We ran r2SCAN+SOC on holes in MgS (R3m) and found that its S (600 K, doping 1e+18 cm⁻³) is 716 μV K⁻¹, its S (600 K, doping 1e+19 cm⁻³) is 519 μV K⁻¹, its S (600 K, doping 1e+20 cm⁻³) is 327 μV K⁻¹ and its S (600 K, doping 1e+21 cm⁻³) is 174 μV K⁻¹. We ran HSE06+SOC on electron transport in Sn$_{2}$O(CN$_{2}$) (Pccn) and found that its S (900 K, doping 1e+18 cm⁻³) is -634 μV K⁻¹, its S (900 K, doping 1e+19 cm⁻³) is -436 μV K⁻¹, its S (900 K, doping 1e+20 cm⁻³) is -248 μV K⁻¹ and its S (900 K, doping 1e+21 cm⁻³) is -105 μV K⁻¹. When InGa2F9 (P321) (at 600 K) is calculated with r²SCAN, the median MFP of heat-carrying phonons is 6.6 nm, the median v$_{g}$ (heat carriers) is 2.6 km/s and the thermal-conductivity-weighted median phonon lifetime is 2.4 ps. When Ta$_{2}$NiRuSn$_{2}$ (I-42d) is calculated with r²SCAN, the Ta RMS displacement per axis at 0 K is 0.028 Å, the Ni RMS displacement per axis at 0 K is 0.038 Å, the Ru RMS displacement per axis at 0 K is 0.030 Å and the Sn RMS displacement per axis at 0 K is 0.032 Å. We ran r²SCAN on Ba(IO$_{3}$)$_{2}$ (C2/c) and found that its ε$_{inf}$ is 3.25, its lattice contribution to the static dielectric constant is 6.53, its refraction index is 1.80, its birefringence magnitude is 0.165, its normal-incidence reflectivity from ε$_{∞}$ is 0.082 and its α$_{e}$ is 17.2 Å³ per formula unit. We ran r²SCAN on Ba$_{2}$RhTaO$_{6}$ (P6$_{3}$/mmc) (T = 600 K) and found that its phonon thermal conductivity is 2.7 W/mK, its lattice contribution to thermal conductivity in the isotopically pure limit is 2.7 W/mK, its lattice thermal conductivity at a crystallite size of 100 nm is 2.3 W/mK, its thermal diffusivity due to phonons is 0.95 mm²/s, its constant-volume heat capacity is 2.82 MJ/(m³ K) and its heat-capacity-weighted anharmonic phonon linewidth as a percentage of frequency is 2.9. When Ge2ON2 (Cmc21) (at 300 K) is calculated with r²SCAN, the median MFP of heat-carrying phonons is 230 nm, the median v$_{g}$ (heat carriers) is 3.7 km/s and the thermal-conductivity-weighted median phonon lifetime is 54 ps. We ran r2SCAN+U and PBEsol+U on CuCr$_{3}$O$_{8}$ (C2/m) and found that its largest ω$_{LO}$ among the polar modes is 960 1/cm. We ran HSE06+SOC on holes in Ca3ZnO4 (P4/mmm) and found that its S (600 K, doping 1e+18 cm⁻³) is 794 μV K⁻¹, its S (600 K, doping 1e+19 cm⁻³) is 596 μV K⁻¹, its S (600 K, doping 1e+20 cm⁻³) is 398 μV K⁻¹ and its S (600 K, doping 1e+21 cm⁻³) is 202 μV K⁻¹. When AuAlTe$_{2}$ (Ibam) is calculated with r2SCAN+rVV10, the Au RMS displacement per axis at 298 K is 0.181 Å, the Al RMS displacement per axis at 298 K is 0.126 Å and the Te RMS displacement per axis at 298 K is 0.125 Å. When CsAgUSe$_{3}$ (Cmcm) is calculated with r2SCAN+rVV10, the ΔE$_{f}$ is -1.31 eV per atom. We ran r²SCAN on Sr$_{3}$GeSe$_{4}$ (Pmm2) (remark: signs depend on the cell's orientation) and found that its SHG coefficient d$_{31}$ is -130 pm/V, its SHG coefficient d$_{33}$ is -44.8 pm/V and its SHG coefficient d$_{32}$ is -6.60 pm/V. When BaMg5Sb4 (P-3m1) is calculated with HSE06+SOC, the n$_{i}$ at 600 K is 6.5e+16 per cm³ and the n$_{i}$ at 900 K is 1.1e+18 per cm³. We ran r²SCAN on Ca$_{2}$GaAlO$_{5}$ (Ima2) (T = 300 K) and found that its single-grain lattice thermal conductivity κ$_{l}$ (a axis, 100 nm grain) is 3.8 W/mK, its lattice thermal conductivity κ$_{L}$ of an individual 100 nm crystallite along the b axis is 3.7 W/mK and its intragranular κ$_{lat}$ along the c axis (grain size 100 nm) is 4.0 W/mK. When BiCoO(AsO$_{4}$) (P-1) is calculated with r2SCAN+U and HSE06, the ε$_{inf}$ is 4.06, the lattice contribution to the static dielectric constant is 9.17, the refraction index is 2.01, the birefringence magnitude is 0.091, the normal-incidence reflectivity from ε$_{∞}$ is 0.113 and the α$_{e}$ is 12.9 Å³ per formula unit. We ran HSE06 on holes in Ca$_{4}$Ti$_{3}$O$_{10}$ (Pbca) (remark: The holes are so heavy that they may hop rather than move in bands, which the calculation assumes) and found that its S (600 K, doping 1e+18 cm⁻³) is 839 μV K⁻¹, its S (600 K, doping 1e+19 cm⁻³) is 640 μV K⁻¹, its S (600 K, doping 1e+20 cm⁻³) is 442 μV K⁻¹ and its S (600 K, doping 1e+21 cm⁻³) is 243 μV K⁻¹.